First-principles data

Within PBE, YGe₂NbO₈ (I4̄, No. 82) is found to have a calculated band gap E_g of 2.87 eV.
Within HSE06, MgMn₃Se₄ (P4̄m2, No. 115) is found to have a largest atomic spin magnetic moment of 4.385 Bohr magnetons.
Within PET-OMat-S (machine-learned potential), SrPt₂As₂ (P4/nmm, No. 129) (-2.4% equibiaxial strain in (100)) is found to have an energy difference ΔE with respect to the unstrained lattice of 11.93 meV atom⁻¹ and an average in-plane stress (σ_xx + σ_yy)/2 (tensile > 0) of -4.079 GPa.
3R-MoSe₂ was studied in GLLB-SC, where its calculated smallest valence-to-conduction band gap at the same k-point equals 1.862 eV. Measurements on MoSe2 (P63/mmc) find a smallest direct gap of 1.42 eV (bulk).
L12 Pd₃Au was studied in MACE-MPA-0 (machine-learned potential), where its cell volume per atom equals 16.1 A^3/atom.
TaNbS₅ (Amm2, No. 38) (at p = 6 GPa) was studied in PET-OMat-S (machine-learned potential), where its cell volume per atom equals 22.9 A^3/atom.
Within WC, Mg₅Cd₃S₈ (P4̄, No. 81) (+1% uniaxial deformation along [100], cell otherwise fixed) is found to have an energy difference ΔE with respect to the unstrained lattice of 0.520 meV atom⁻¹ and a uniaxial stress (tension positive) of 0.692 GPa.
Within PET-MAD-S 1.6 (machine-learned potential), Li3Al (I4/mmm) is found to have a lowest zone-center optical phonon frequency (negative if imaginary) of 228.0 1/cm.
Within r2SCAN, Rb3PtVO4 (Cmcm) is found to have a largest atomic spin magnetic moment of 1.690 Bohr magnetons.
A two-dimensional structure of GeSe (+0.75% in-plane biaxial strain) was studied in HSE06, where its calculated smallest valence-to-conduction band gap at the same k-point equals 1.604 eV.
Within PBE, CrWB2 (Amm2) is found to have a cell volume per atom of 9.5 A^3/atom.
Within PW91, Sr2Ag5Zn5 (P6mm) (+0.5% biaxial strain in the (0001) plane) (remark: doubtful) is found to have a density of electronic states g(E) within roughly 0.4 eV on either side of the Fermi level of 0.474 states/eV per atom.